r2SCAN meta-GGA predicts that orthorhombic VCo2N3 in Imm2 has a formation enthalpy of -0.4 eV per atom.

r2SCAN meta-GGA predicts that monoclinic Re2AuPdN4 in Pm has an elastic shear modulus of 112 GPa and a Young's modulus of 294 GPa.